Computed values

According to HISS, a neutral Na vacancy (site 1 of 2) in Na2SrSnCl6 (R3) (30-atom cell) has a calculated largest spacing between adjacent energy levels near the Fermi level of 2.957 eV, a calculated gap between the highest occupied and lowest unoccupied levels of 1.312 eV, a total spin magnetic moment of the cell of 1 μB and a max. atomic spin moment ms of 0.325 μB.

According to DD-RSH-CAM, a W-on-Ta substitution (WTa) in orthorhombic TaK₃Se₂Po₂ (No. 42) (sublattice concentration 1/4) (remark: doubtful) has a calculated largest spacing between adjacent energy levels near the Fermi level of 1.777 eV.